First-principles data

According to LAK on r2SCAN geometries, an O atom (bonded to 1 Ga and 3 Zn; 2.94 Å from the defect) at interstitial H (charge +1; as a hydroxyl; nearest metals Zn at 2.4 Å, Zn at 2.5 Å, Ga at 2.6 Å, In at 2.8 Å and Zn at 2.8 Å) in a-InGaZnO₄ model prepared by cooling at 270 K/ps (remark: such values missed their lab check; a learned potential made the glass; includes a lasting rearrangement of the glass) has a quadrupole coupling C_Q of ¹⁷O of -3.24 MHz.